DFT results

Compound; Space group; System; Theory; Result
Ag; Fm-3m; Ti on Ag's site at the top of the slip by 1/6[11-2] on (111); r2SCAN meta-GGA; "magnetic moment of Ti at the site nearest the fault plane 1.39 μ_B; μ(Ti) far from the fault 1.38 μ_B"
Ta2AlC; P63/mmc; Ti on Al's site; r2SCAN meta-GGA; "magnetic moment on the Ti atom 0.33 μ_B; trace of the relaxation volume tensor 3.4 Å^3; d_min(Ti-Ta) 2.88 Å; d_min(Ti-Al) 3.02 Å"
Co; Fm-3m; Ti on Co's site, 108-site supercell; r2SCAN meta-GGA; magnetic moment on the Ti atom 0.73 μ_B